DFT results

According to PBEsol on HSE06 geometries, Mn_Ga–F_i in alpha-gallium(III) nitride (charge +2, spin 1/2, about Cs symmetry, nucleus: F with 2 Ga at 1.91 Å and 1 N at 2.04 Å, part of the defect, 3.1 Å from the atom with the most spin) (remark: may be spin-contaminated; in a test radical the isotropic part was over 25% off the all-electron value) has an isotropic ¹⁹F hyperfine coupling a of -60.5 MHz and an axial ¹⁹F hyperfine coupling b (A∥ = a + 2b) of -28.2 MHz. According to DD-PBE0 on HSE06 geometries, F_O–Sr_Zr in monoclinic zirconium oxide (charge 0, spin 1/2, on the O site with 3 Zr at a mean 2.09 Å, about C1 symmetry, nucleus: F with 2 Zr at 2.09 to 2.23 Å and 1 Sr at 2.30 Å, part of the defect, 3.1 Å from the atom with the most spin) (remark: this charge is never the stable one) has an isotropic ¹⁹F hyperfine coupling a of -0.76 MHz, an axial ¹⁹F hyperfine coupling b (A∥ = a + 2b) of 1.73 MHz and a net spin on the atom (in its Voronoi cell) of 0.000 electrons. According to r2SCAN on HSE06 geometries, F on O's site next to N on O's site in HfZrO4 [Pc] (polar orthorhombic phase, Hf and Zr in alternate (001) planes, charge +1, spin 1/2, on the O site with 1 Hf and 2 Zr at a mean 2.11 Å and the O site with 2 Hf and 1 Zr at a mean 2.11 Å, about C1 symmetry, nucleus: F with 2 Zr at 2.14 to 2.29 Å and 1 Hf at 2.31 Å, part of the defect, 2.85 Å from the atom with the most spin) (remark: this charge is never the stable one; in a test radical the isotropic part was over 25% off the all-electron value) has an isotropic ¹⁹F hyperfine coupling a of -9.10 MHz and an axial ¹⁹F hyperfine coupling b (A∥ = a + 2b) of 1.60 MHz. According to PBEsol on HSE06 geometries, Zn_In–F_i in bixbyite indium sesquioxide [Ia-3] (charge -1, spin 1/2, on the In site with 6 O at a mean 2.18 Å, about C1 symmetry, nucleus: F with 2 In at 2.13 to 2.15 Å and 1 O at 2.34 Å, part of the defect, 2.34 Å from the atom with the most spin) (remark: in a test radical the isotropic part was over 25% off the all-electron value) has an isotropic ¹⁹F hyperfine coupling a of 60.5 MHz and an axial ¹⁹F hyperfine coupling b (A∥ = a + 2b) of 137 MHz.